Simulation summary

* F-43m SiC(110) on top of Pnma BaCeO3(001): r2SCAN+rVV10 work of separation W_sep 2.18 J/m², shortest nearest-neighbour distance across the interface 1.67 Å, dipole potential step across the interface 2.44 eV
* Fm-3m CaF2(110) on Fm-3m KF(100), fit 2: r2SCAN+rVV10 work of separation W_sep 0.431 J/m², shortest nearest-neighbour distance across the interface 2.28 Å, dipole potential step across the interface 0.477 eV
* Fm-3m Ag(100) on top of Pnma LaLuO3(001), coincidence cell 4: r2SCAN+rVV10 (remark: this method failed a lab check: work of separation) work of separation W_sep 1.05 J/m²
* R-3m Sb2Te2Se(0001) on top of P-3m1 Ge2Sb2Te5(0001): r2SCAN+rVV10 work of separation W_sep 0.336 J/m², shortest nearest-neighbour distance across the interface 3.92 Å, dipole potential step across the interface 0.0485 eV
* Pm-3m BaNbO3(100) on Pmmn Cu3Sn(001): r2SCAN+rVV10 work of separation W_sep 1.31 J/m², shortest nearest-neighbour distance across the interface 2.15 Å, V_CPD -2.03 eV
* Cmce Ga(001) on P63/mmc BN(0001): r2SCAN+rVV10 (remark: this method failed a lab check: work of separation) work of separation W_sep 0.364 J/m²
* Fm-3m TaC(100) on top of F-43m BeSe(110), coincidence cell 2: r2SCAN+rVV10 (remark: this method failed a lab check: work of separation) work of separation W_sep 0.450 J/m²
* Fm-3m CaO(100) on top of Fm-3m BaSe(100), coincidence cell 2: r2SCAN+rVV10 work of separation W_sep 0.415 J/m², shortest nearest-neighbour distance across the interface 3.06 Å, dipole potential step across the interface -0.509 eV
* Pnma CaZrO3(100) on top of I-42d CuInS2(110): r2SCAN+rVV10 work of separation W_sep 1.13 J/m², shortest nearest-neighbour distance across the interface 2.13 Å, dipole potential step across the interface -0.589 eV
* P42/nmc ZrO2(101) on Fddd InOF(011): r2SCAN+rVV10 work of separation W_sep 1.98 J/m², shortest nearest-neighbour distance across the interface 2.09 Å, dipole potential step across the interface 0.829 eV
* I4_1/amd TiO2(112) on top of Fd-3m Si(100): r2SCAN+rVV10 work of separation W_sep 1.38 J/m², shortest nearest-neighbour distance across the interface 1.70 Å, dipole potential step across the interface 0.128 eV
* Fm-3m TiN(100) on top of P6_3cm YInO3(10-10): r2SCAN+rVV10 (remark: this method failed a lab check: work of separation) work of separation W_sep 1.18 J/m²
* I-42d CuGaSe2(110) on top of Pnma LaGaO3(100): r2SCAN+rVV10 work of separation W_sep 1.22 J/m², shortest nearest-neighbour distance across the interface 1.89 Å, dipole potential step across the interface 1.29 eV
* P6/mmm VB2(10-11) on P63/mmc WB2(0001): r2SCAN+rVV10 work of separation W_sep 5.02 J/m², shortest nearest-neighbour distance across the interface 2.20 Å, V_CPD -0.179 eV
* Pm-3m TbHg(110) on top of F-43m ZnS(110): r2SCAN+rVV10 (remark: this method failed a lab check: work of separation) work of separation W_sep 1.80 J/m²
* Fm-3m NaF(100) on top of C2/c Y2SiO5(10-1): r2SCAN+rVV10 work of separation W_sep 0.853 J/m², shortest nearest-neighbour distance across the interface 2.25 Å, dipole potential step across the interface -1.45 eV
* P6_3/mmc Hf(0001) on top of Cmcm Pd3S(001): r2SCAN+rVV10 work of separation W_sep 4.26 J/m², shortest nearest-neighbour distance across the interface 2.49 Å, V_CPD -0.312 eV
* F-43m ZnS(110) on R-3m Sb2Te2Se(0001): r2SCAN+rVV10 work of separation W_sep 0.264 J/m², shortest nearest-neighbour distance across the interface 3.49 Å, dipole potential step across the interface 0.243 eV
* P6_3mc MoN(10-10) on top of P6_3/mcm Zr5Al3C(10-10): r2SCAN+rVV10 work of separation W_sep 3.81 J/m², shortest nearest-neighbour distance across the interface 1.82 Å, V_CPD 0.105 eV
* Pnma NiSi(011) on top of Fm-3m CdF2(111): r2SCAN+rVV10 (remark: this method failed a lab check: work of separation) work of separation W_sep 1.03 J/m²
* P4/mbm RbAlF4(001) on top of P4/mmm TlAlF4(001): r2SCAN+rVV10 work of separation W_sep 0.745 J/m², shortest nearest-neighbour distance across the interface 2.70 Å, dipole potential step across the interface -1.51 eV
* P-3m1 MgCl2(0001) on top of P-3m1 SnS2(0001): r2SCAN+rVV10 work of separation W_sep 0.222 J/m², shortest nearest-neighbour distance across the interface 3.75 Å, dipole potential step across the interface -0.0659 eV
* F-43m GaSb(110) on top of F-43m SiGe(110): r2SCAN+rVV10 work of separation W_sep 1.47 J/m², shortest nearest-neighbour distance across the interface 2.37 Å, dipole potential step across the interface -0.501 eV
* Fm-3m Na2O(110) on top of Fm-3m RbH(100): r2SCAN+rVV10 work of separation W_sep 0.337 J/m², shortest nearest-neighbour distance across the interface 2.36 Å, dipole potential step across the interface 0.987 eV
* Fm-3m Cu(100) on top of P4/mmm MnPt(001): r2SCAN+rVV10 work of separation W_sep 3.50 J/m², shortest nearest-neighbour distance across the interface 2.45 Å, V_CPD -0.573 eV
* Pmc21 AlGaN2(110) [wurtzite (10-10)] on Pmn21 Cu2HgSiS4(110), fit 2: r2SCAN+rVV10 work of separation W_sep 0.883 J/m², shortest nearest-neighbour distance across the interface 1.95 Å, dipole potential step across the interface 0.0520 eV
* Pa-3 PdAs2(110) on top of Fm-3m Cu(110), coincidence cell 4: r2SCAN+rVV10 work of separation W_sep 2.29 J/m², shortest nearest-neighbour distance across the interface 2.28 Å, V_CPD 0.339 eV
* Pnma MoO3(100) on top of P6_3/mmc MoTe2(0001): r2SCAN+rVV10 work of separation W_sep 0.215 J/m², shortest nearest-neighbour distance across the interface 3.25 Å, dipole potential step across the interface 1.23 eV
* Fm-3m TaN(100) on Pm-3m KMgF3(100): r2SCAN+rVV10 (remark: this method failed a lab check: work of separation) work of separation W_sep 0.688 J/m²
* I4/mcm CoSn2(110) on top of P4_2/mnm MgSb2O6(101): r2SCAN+rVV10 (remark: this method failed a lab check: work of separation) work of separation W_sep 1.42 J/m²
* P6_3/mmc MnAs(10-10) on top of F-43m ZnSe(100): r2SCAN+rVV10 (remark: this method failed a lab check: work of separation) work of separation W_sep 1.10 J/m²
* Fm-3m Pt(110) on top of Fd-3m Ge(111), coincidence cell 4: r2SCAN+rVV10 (remark: this method failed a lab check: work of separation) work of separation W_sep 3.15 J/m²